First-principles data

| Formula | Symmetry | System | Functional | Remark | Result |
|---|---|---|---|---|---|
| pristine cobalt (0001) substrate | - | As atom (bonded to 3 Co of the surface) of reacted AsH3 (split into As (on Co) and 3 × H (on Co)), coverage 1.19 per nm² | RPBE ΔSCF on r2SCAN+rVV10 geometries | its lab check passed, but had no case like this; its calibration, in a metal, may not carry over; other products may be lower | core-level As 3d5/2 binding energy (from the Fermi level, calibrated to one measured line) 40.25 eV |
| monoclinic HfO2 | P21/c | Ta on Hf's site, charge -1, spin 1, about C1 symmetry, nucleus: Hf with 7 O at 2.04 to 2.26 Å, 3.39 Å from the atom with the most spin | hybrid DFT (HSE06) | - | net spin on the atom (in its Voronoi cell) 0.018 electrons; net d spin on the atom (in its PAW sphere) 0.016 electrons |
| gaseous ReMe4⁺ | - | triplet, cation of: tetramethylrhenium | ωB97X-D3(BJ) | - | Hirshfeld charge on the Re atom 0.69 e; Hirshfeld charge on each methyl ligand 0.08 e; Hirshfeld spin population on the Re atom 1.69; Hirshfeld spin population on each methyl ligand 0.08 |
| rock-salt MgO supercell with 8 of its 16 Mg atoms replaced by Ca | - | one quasi-random cell, stress-free | DFT-LDA | not checked against measurements | energy relative to 0.5 rock-salt MgO + 0.5 rock-salt CaO 207.3 meV per formula unit |
| 180° domain wall on the (11-20) plane in wurtzite Al0.667Sc0.167Ga0.167N | - | the armchair inversion boundary, one random arrangement of 240 sites | r2SCAN+rVV10 | not checked against measurements | wall energy 267 mJ/m²; mean barrier for the wall to move one step, held flat 254 mJ/m² |
| amorphous Al2O3 on amorphous InGaZn4O7 | - | Al atom (bonded to 4 O at 1.77 to 1.89 Å; 1.3 Å from the defect's centre; 2.1 Å into the amorphous Al2O3 from the interface) at an O vacancy with added 2 H (charge +2; 1.4 Å into the amorphous Al2O3 from the interface) in a stack | HSE06 ΔSCF | atoms' shifts narrowly missed their lab check; one small model of the interface; includes a wider rearrangement of the stack; the frozen core made Al's shifts 12% off in test molecules | core-level Al 2p binding-energy shift (relative to the same atom without the defect) 1.16 eV |
| pristine anatase TiO2(101) | - | Cl atom (bonded to Ti of the surface) of the adsorbed product of the step MoO2Cl* → MoO2* + Cl* (earlier: MoO2Cl2 dissociates at its bond to Cl), coverage 0.86 per nm² | PBEsol ΔSCF on r2SCAN+rVV10 geometries | its lab check passed, but had no case like this; the product may have lower forms | core-level Cl 2p3/2 binding energy (from the vacuum level of the adsorbate-free surface, calibrated to one measured line) 203.14 eV |
| gas-phase ion-pair formation e⁻ + GaCl(NEtMe) → GaCl⁻ + NEtMe⁺ (rearranged) + e⁻ | - | - | r2SCAN-D4//ωB97X-D3(BJ) | not checked against measurements | thermochemical threshold energy at 0 K 5.89 eV |
| wurtzite GaN with B on 6.25% of the cation sites | - | stress-free, one quasi-random Ga45B3N48 cell | r2SCAN+rVV10 | not checked against measurements | lattice constant a 3.137 Å; lattice constant c 5.114 Å |
| rock salt AlN with Hf on 4.17% of the cation sites and C on 4.17% of the anion sites | - | stress-free, one quasi-random Al46Hf2C2N46 cell | DFT (r2SCAN) | not checked against measurements | lattice constant a 4.080 Å |
| amorphous Si2N2O | - | reaction Si-N + HF → Si-F + H-N of one molecule with one Si-N bond, at one 1.75 Å bond picked as typical, with the attacked Si bonded to 4 N, and the leaving N to 3 Si at angles of 109° and 121° to the bond, in the product | r2SCAN+rVV10 | a learned potential made the glass; the attacked bond doesn't fully break | Bader charge of the attacked Si 3.14 e; Bader charge of the leaving N -1.97 e; Bader charge of the molecule's F -0.88 e; Bader charge of the transferred H 0.46 e |
| a-SiO2 (4.1 OH/nm²) | - | benzotriazole adsorbed, 1.45 nm² cell | transition-state theory on r2SCAN+rVV10 | not checked against measurements; one patch of a glass that a learned potential made; the slab has a lower form | Arrhenius activation energy of molecular desorption (250 °C) 1.34 eV; log10 of the prefactor of molecular desorption in s⁻¹ (250 °C) 18.7; log10 of the rate constant of molecular desorption in s⁻¹ (150 °C) 2.7; log10 of the rate constant of molecular desorption in s⁻¹ (250 °C) 5.8; log10 of the rate constant of molecular desorption in s⁻¹ (350 °C) 7.9; log10 of the rate constant of molecular desorption in s⁻¹ (450 °C) 9.3 |